Computed values

Ca2RuZn6 [P-3m1]
functional: hybrid DFT (HSE06)
computed band gap: 0.00 eV

NbS [Cmcm]
functional: DFT (r2SCAN)
computed band gap: 0.00 eV

Al5Ga3O12 [P1]
functional: hybrid DFT (HSE06)
remark: doubtful: the cell isn't fully relaxed
computed band gap: 5.92 eV

MgCu3B [Pm-3m]
functional: hybrid DFT (HSE06)
computed band gap: 0.00 eV

V2Pd5Pt [I4/mmm]
functional: DFT (r2SCAN)
remark: not the ground state
computed band gap: 0.00 eV

LiRhS2 [P-3m1]
functional: PBEsol0
computed band gap: 2.65 eV

Hf2ZrVN4 [Pmm2]
functional: hybrid DFT (HSE06)
computed band gap: 0.00 eV

Mg3GeO [Pm-3m]
functional: DFT (r2SCAN)
computed band gap: 0.00 eV

Ru2IrNi2Al5 [P4mm]
functional: SCAN
computed band gap: 0.00 eV

AgVO3 [R-3]
functional: hybrid DFT (HSE06)
computed band gap: 2.89 eV

Ca2Co3Ag [R-3m]
functional: hybrid DFT (HSE06)
computed band gap: 0.00 eV

ScIn2AlN4 [Cmmm], under 4.5 GPa
functional: RS-DDH
computed band gap: 2.16 eV